Simulation summary

4H-silicon carbide (P6$_3$mc, No. 186), gallium replacing silicon paired with vanadium replacing silicon, 4H polytype, charge -1, spin 1/2, on the hexagonal site of Si and the quasi-cubic site of Si, about Cs symmetry, nucleus: Si with 4 C at 1.85 to 1.90 Å, 3.11 Å from the atom with the most spin, mean of 2 alike / PBEsol on HSE06 geometries / net unpaired spin inside the atomic Voronoi polyhedron: 0.011 electrons
diffusion of the pair of substitutional Mn and a vacancy on Al sites along the Σ5 (310)[001] symmetric tilt grain boundary in CsCl-type IrAl / RPBE (remark: not checked against measurements; a path might leave an antisite behind) / E$_m$ along [1-30]: 3.93 eV / minimum migration barrier over directions, relative to the bulk value: -1.68 eV / migration barrier in the easiest direction minus the bulk's, plus the segregation energy: -1.31 eV
InAs(110) (bare), band of the rock of CH3 bonded to N (the lower in wavenumber of 2 such; 3 modes per cell) at the reacting site after the step SiMe3(NMe2) → SiMe3* + NMe2*, slab model with a cell area of 1.6 nm² / rev-vdW-DF2 (remark: not checked against measurements; the product may have lower forms) / infrared band strength per cell for out-of-plane polarisation: 0.7 km/mol
Nb_4/TaC(100) (clean surface), lowest-energy structure found, unreacted with the surface / PBEsol (remark: the same calculation in r2SCAN+rVV10 missed its lab check; the program warned about an electronic state) / binding energy per atom relative to free atoms (positive = bound): 6.78 eV
hexafluoroacetylacetone (enol) adsorbed on fluorinated rutile TiO2(110), with 5.2 terminal F and 5.2 bridging F per nm², molecular adsorption, coverage 0.87 nm⁻² / rev-vdW-DF2//r²SCAN+rVV10 (remark: not checked against measurements; depends on the slab's thickness; the surface is metastable, as it has a lower form) / adsorption energy, defined as E(adsorbate/surface) − E(surface) − E(free adsorbate): -0.41 eV
α-cristobalite SiO2(101) with 4.9 single silanols per nm², band of the Si-O stretch of OH bonded to Si (the higher in wavenumber of 2 such; 3 modes per cell) at the reacting site after the step O-SiMe3* + Sn(NMe2)4 → O-Sn(NMe2)3* + SiMe3(NMe2) (earlier: SiMe3(NMe2) binds at O-H and loses NMe2 as HNMe2), 1.6 nm² cell / PBEsol (remark: not checked against measurements; the product may have lower forms; rough, from few k-points) / total in-plane IR intensity per cell (both components added): 150 km/mol
the aqueous cleavage of the Si-C bond of SiF3-CH=CH2 (a cluster model of a low-k film, as made or after a plasma) by OH⁻, 3 further explicit waters, etchant at 1 mol/L, associative path / DLPNO-CCSD(T)/CBS//B3LYP-D4 plus ωB97M-V/SMD solvation (remark: this method missed its lab check; no saddle was found, so a constrained structure stands in for it; in ωB97M-V/SMD it lies below a neighboring minimum, so is no barrier from that side) / ΔG at 25 °C from the separated reactants to the first transition state (Si–O bond formation with hydrogen transfer): 34.4 kJ mol⁻¹
clean α-Al$_2$O$_3$(1-102) surface, C atom (bonded to 3 H and C) of intact adsorbed EtOH, adsorption density 0.82 nm⁻² / r²SCAN ΔSCF on r²SCAN+rVV10 geometries / C 1s binding energy (referenced to the vacuum level of the adsorbate-free surface, calibrated to one measured line): 290.56 eV
hydroxylated hexagonal La$_2$O$_3$(0001) surface at a coverage of 10.0 OH nm⁻², C atom (in C6H18N3Ta; bonded to 3 H and N; one of 6 alike) of the adsorbed product of the step O-H* + O-Ta(NMe2)4* → (O)2Ta(NMe2)3* + HNMe2 (earlier: Ta(NMe2)5 binds at O-H and loses NMe2 as HNMe2), adsorption density 0.83 nm⁻² / r²SCAN ΔSCF on r²SCAN+rVV10 geometries (remark: its lab check passed, but had no case like this; one of several forms of this termination; the surface is metastable, as it has a lower form; the product may have lower forms; a little less sure, as it converged slowly) / C 1s binding energy (referenced to the vacuum level of the adsorbate-free surface, calibrated to one measured line): 289.08 eV
amorphous GaZnO_x (Ga/Zn = 1/1), Ga atom (bonded to 4 O; 3.49 Å from the defect) at an O vacancy (charge +2; the missing O was bonded to 2 Ga and 1 Zn; nearest metals Ga at 2.0 Å, Ga at 2.1 Å, Zn at 2.5 Å, Ga at 3.3 Å and Ga at 3.4 Å) / r2SCAN (remark: not checked against measurements; a learned potential made the glass; without the cell's charged background, about 0.2 eV higher per unit of positive charge; with the core hole its sign may differ) / initial-state chemical shift of the Ga 1s binding energy from its mean in the defect-free film: -0.01 eV / initial-state chemical shift of the Ga 1s XPS binding energy from the same atom's defect-free value: 0.21 eV
hexagonal Ru (ruthenium) (P6$_3$/mmc, hexagonal), S-F pair (S on the Ru site, F displaced off-centre within a vacant Ru site), 96-site supercell, pair separation 3.62 Å, lattice-site separation 3.79 Å, no common host neighbors, F coordinated by 3 Ru / r2SCAN (remark: this method missed its lab check on indium's pairs in Cu and Ag; may include binding to the vacancy beside F; the interaction reaches far, so further shells and periodic images may matter) / binding energy of the complex (positive if association is favoured): 0.261 eV
AlN (aluminum nitride), magnesium replacing aluminum paired with oxygen replacing nitrogen (Mg$_\text{Al}$–O$_\text{N}$), charge +1, spin 1/2, about Cs symmetry, nucleus: Mg with 3 N at 1.98 to 2.21 Å and 1 O at 2.02 Å, part of the defect, 2.21 Å from the atom with the most spin / PBEsol on HSE06 geometries (remark: the isotropic part lacks core polarization) / isotropic hyperfine constant a(²⁵Mg): 4.21 MHz / ²⁵Mg axial hyperfine parameter b (A∥ = a + 2b): -1.23 MHz
amorphous In-Zn oxide (In:Zn = 2:1), In atom (bonded to 6 O; 2.94 Å from the defect) at interstitial H (charge -1; as a hydroxyl; nearest metals Zn at 2.4 Å, In at 2.6 Å, In at 2.7 Å, Zn at 2.8 Å and In at 2.9 Å) / LAK on r²SCAN geometries (remark: such values missed their lab check, which had only other elements; a learned potential made the glass; it may ionize in a larger cell; metals trap two of the electrons, and in HSE06 such forms are almost never as stable as charge +1; includes a lasting rearrangement of the glass) / nuclear quadrupole interaction constant C_Q(¹¹⁵In): -254 MHz
CH$_3$CH$_2$OH adsorbed on the Mo(110) surface precovered with 8.9 × 10^14 Cl atoms/cm², periodic surface cell of 1.12 square nanometres / rev-vdW-DF2 / q$_{Bader}$(ads): 0.00 e / Δφ on adsorption: -0.45 eV / wavenumber of the stiffest harmonic adsorbate mode: 3658 cm^-1
InGaZnO$_4$ in a low-density amorphous state at 5.24 g/cm³, O atom (of a hydroxyl; neighbours Ga at 1.86 Å (which has 4 O), Zn at 1.92 Å (4 O); H at 0.982 Å; 0.98 Å from the defect) at interstitial H (charge +1; as a hydroxyl; nearest metals Ga at 2.4 Å, Zn at 2.4 Å, In at 3.1 Å, Ga at 3.3 Å and Ga at 3.3 Å) / LAK with a full core hole on r²SCAN geometries (remark: such values missed their lab check; a learned potential made the glass) / ΔE$_{onset}$ (O K-edge XAS, relative to the same atom without the defect): 1.87 eV / O K-edge XAS spectral centroid relative to that of the same atom in the absence of the defect: 1.07 eV
amorphous oxide with a metal composition of In:Ga:Zn = 2:1:2, O atom (bonded to 3 In and 1 Zn at 1.96 to 2.63 Å), melt-quench model no. 6, without defects / r2SCAN (remark: such values missed their lab check; a learned potential made the glass) / NQCC C_Q for ¹⁷O: 5.02 MHz / quadrupole asymmetry parameter η: 0.40
adsorbed SiH$_3$N(CH$_3$)$_2$ on the Si-terminated tetragonal-phase MoSi$_2$(112) slab with a preadsorbed N(CH$_3$)$_2$ coverage of 4.0 nm⁻², periodic surface cell of 1.24 square nanometres / rev-vdW-DF2 / C–N bond distance in the adsorbate: 1.45 angstrom / N–Si bond distance in the adsorbate: 1.72 angstrom / longest intra-adsorbate Si-H bond length: 1.51 angstrom
MoC (molybdenum monocarbide) (P-6m2, No. 187), tungsten diffusion via vacancies, at a Mo lattice site with a paired Mo vacancy, rich limits bounded by the pure elements or by spontaneously forming vacancies, no competing compounds included / optB86b-vdW on r²SCAN geometries (remark: the same calculation in r2SCAN missed its lab check; diffusion in real samples may be far faster) / activation energy of diffusion with equilibrium vacancies, Mo-rich: 9.51 eV / activation energy of diffusion with equilibrium vacancies, C-rich: 9.06 eV
amorphous In-Ga-Zn oxide (In:Ga:Zn = 1:1:2), metal with a share of the trapped electrons at an O vacancy holding one H (charge -1; with two electrons trapped on metals) / LAK ΔSCF on r²SCAN geometries (remark: not checked against measurements; a learned potential made the glass; some sites may ionize in a larger cell; some sites include a lasting rearrangement of the glass; most sites are probably less stable than at charge +1) / site-to-site variation (1σ) in the Ga 2p core-level shift across the 12 sites where the atom in question is Ga: 0.26 eV / site-to-site variation (1σ) in the In 3d core-level shift across the 23 sites where the atom in question is In: 0.25 eV
CF$_4$ on the clean wurtzite ZnO(10-10) surface, molecular adsorption, coverage 0.75 nm⁻² / r²SCAN+rVV10 / surface distortion energy: 0.00 eV / molecular deformation energy on adsorption: 0.01 eV / ΔE$_{int}$ of the deformed adsorbate and slab: -0.35 eV / nonlocal dispersion contribution to the adsorption energy: -0.18 eV / zero-point energy change upon adsorption (ΔZPE): 0.01 eV / maximum adsorbate vibrational wavenumber (harmonic approximation): 1270 cm^-1
monoclinic hafnia (P2$_1$/c, No. 14), titanium replacing hafnium paired with lithium at an interstitial site (Ti$_\text{Hf}$–Li$_\text{i}$), charge 0, spin 1/2, about C1 symmetry, nucleus: Hf with 7 O at 2.06 to 2.26 Å, 3.39 Å from the atom with the most spin / PBEsol on HSE06 geometries / net unpaired spin inside the atomic Voronoi polyhedron: 0.007 electrons
gas-phase ligand exchange between RhH$_2$Cl and SiH$_4$ to form RhH$_3$ and SiH$_3$Cl / CCSD(T)//ωB97X-D3(BJ) (remark: not checked against measurements) / reaction enthalpy ΔH$_r$ (298 K): -53.3 kJ mol⁻¹
In_Mo in a-Mo$_2$C, averaged over sites / PBEsol on r²SCAN geometries (remark: not checked against measurements; a learned potential made the glass) / energy of substitution with In and Mo chemical potentials taken from the bulk elements: 1.58 eV
a shorted capacitor of polar (Pca21) Hf0.5Zr0.5O2 (001) between V-ended VN(111) electrodes, 8 cation planes thick, ordered alloy, rock-salt VN strained to fit the film, abrupt single-domain model, polarization counted from cubic fluorite, polarized from bottom to top, with one O moved from the film's outermost layer into the electrode at the top interface, one per 79 Å², neutral cell / r²SCAN+rVV10 (remark: not checked against measurements; an electrode reconstructed; the vacancy moved or changed its form; the defect may be spread over several sites) / minimum vacancy–zirconium separation after structural relaxation: 1.71 angstrom / minimum vacancy–vanadium separation after structural relaxation: 2.06 angstrom / minimum vacancy–oxygen separation after structural relaxation: 2.38 angstrom / minimum vacancy–nitrogen separation after structural relaxation: 0.79 angstrom / minimum vacancy–hafnium separation after structural relaxation: 2.04 angstrom / optimized distance between the moved O and the nearest V atom: 2.00 angstrom
elementary step BH$_2$N(C(CH$_3$)(NCH$_3$))(CH$_3$)* → BH$_2$* + Me-amd* on the (0001) surface of cobalt, Me-amd: N,N'-dimethylacetamidinate / harmonic transition-state theory on r²SCAN+rVV10//rev-vdW-DF2 (remark: the same calculation in rev-vdW-DF2 missed its lab check on barriers; a lower, chelated state may have been missed) / log₁₀ of the forward rate constant k$_f$ (s⁻¹) at 200 °C: 3.4 / log₁₀ of the forward rate constant k$_f$ (s⁻¹) at 300 °C: 5.2 / log₁₀ of the forward rate constant k$_f$ (s⁻¹) at 400 °C: 6.5
reaction HfCp2(NH)* → HfCp2* + NH* on Hf/N-terminated HfN(100) / harmonic transition-state theory on rev-vdW-DF2 (remark: this method missed its lab check on barriers; an adsorbate's ring lies on the surface, and has nearly left its metal; the barrier may be far too high, as the path may not begin at the reactant's lowest pose) / log₁₀ of the forward rate constant k$_f$ (s⁻¹) at 200 °C: -10.4 / log₁₀ of the forward rate constant k$_f$ (s⁻¹) at 300 °C: -6.3 / log₁₀ of the forward rate constant k$_f$ (s⁻¹) at 400 °C: -3.5
RuO$_4$ on an initially clean (10-10) surface of GaN, molecular adsorption, coverage 1.01 nm⁻² / RPBE-D3//r²SCAN+rVV10 (remark: not checked against measurements; the gap nearly closes, so it's sensitive to the cell and method; at best metastable, as a reacted form is lower in r2SCAN+rVV10) / adsorption energy, defined as E(adsorbate/surface) − E(surface) − E(free adsorbate): -1.67 eV
P42/nmc-phase HfO$_2$ whose cation sites are 6.25% Ba and whose O sites are 3.12% vacant, the vacancies compensating the dopant, epitaxial constraint: polar phase (111), biaxial strain +2%, orientation of lowest energy for this phase, 1 SQS, Hf$_{30}$Ba$_2$O$_{62}$ / r²SCAN+rVV10 (remark: the tetragonal cell is distorted, and is tetragonal only on average) / cell volume per cation: 34.62 Å³ / (σ$_{xx}$ + σ$_{yy}$)/2 with z along the plane normal, tensile positive: 4.9 GPa
cleavage of the Ge-O bond in GeF$_3$-OSi(OH)$_3$ (a model cluster for Ge silicate) by aqueous HF, microsolvated by 3 extra waters, 1 mol/L etchant, associative route / ωB97M-V/C-PCM//B3LYP-D4 (remark: this method missed its lab check; no saddle was found, so a constrained structure stands in for it) / ΔG of TS1 for Ge-O bond formation at 25 °C with respect to the separate reactants: 25.8 kJ mol⁻¹
cubic Y2O3 (Ia-3), Hf on Y's site, charge 0, spin 1/2, on the Y site with 6 O at a mean 2.28 Å, about C1 symmetry, nucleus: Y with 6 O at 2.27 to 2.36 Å, 3.82 Å from the atom with the most spin / PBEsol on HSE06 geometries (remark: hardly checked against measurements for such a metal; the orbital term is left out, and may be large; the isotropic part lacks core polarization) / ⁸⁹Y isotropic hyperfine coupling constant: -35.5 MHz / ⁸⁹Y dipolar hyperfine coupling constant T (A∥ = A$_{iso}$ + 2T): -1.23 MHz
S on As's site in free-standing monolayer arsenene (buckled honeycomb) / HSE06 (remark: such values missed their lab check) / (0/+1) charge transition level above the VBM: 0.86 eV / (0/+1) charge transition level below the CBM: 1.42 eV / (+1/0) transition level referenced to vacuum: -5.00 eV / (-1/0) charge transition level above the VBM: 1.86 eV / (-1/0) charge transition level below the CBM: 0.41 eV / (0/-1) transition level referenced to vacuum: -3.99 eV
monolayer of SnSe$_2$ atop a polar Al$_2$Se$_3$ monolayer isostructural with α-In$_2$Se$_3$, (1×1) on (1×1), polar sheet strained to be commensurate, its out-of-plane polarisation away from the SnSe$_2$ stacked on its six-fold coordinated side / rev-vdW-DF2 (remark: not checked against measurements) / calculated E$_{gap}$: 0.73 eV